| Formula | Space group | Case | Functional | Work function [eV] |
|---|---|---|---|---|
| Nb₂W₂Mo(110) slab | Fmm2 | t_film = 5.2 Å | r2SCAN meta-GGA | 4.00 |